{"compound": "SiO2 in a low-density amorphous state", "system": "one N2 molecule, min.-energy site, 1 cell, d(center–nearest atom) = 3.29 Å in pristine glass, min. contact d(N···O) = 3.29 Å", "method": "rev-vdW-DF2 on r²SCAN+rVV10 geometries", "remark": "not checked against measurements; the glass is a bond-switching model", "insertion energy (from the gas phase, negative when bound) [eV]": -0.25}
{"compound": "gaseous GeH2FCl⁺", "system": "doublet, cation of: chlorofluorogermane", "method": "ωB97X-D3(BJ)", "angle H-Ge-H [deg]": 128}
{"compound": "reactant complex (RC) of the protolysis In(CH3)3(g) + N2H4(g) → In(NH2NH)(CH3)2(g) + CH4(g)", "system": "spin-zero state", "method": "ωB97X-D3(BJ)", "entropy relative to the separated reactants at 298 K and 1 bar [J/(mol K)]": -154.3, "Hirshfeld group charge Q of the atoms originating from the first reactant [e]": -0.22}
{"compound": "reaction W(C6H6)(CO)2(g) + e⁻ → W(CO)2⁻(g) + C6H6⁺(g) + e⁻", "method": "ωB97M-V//ωB97X-D3(BJ)", "remark": "not checked against measurements; spin-contaminated", "thermodynamic threshold (T = 0 K) [eV]": 11.07}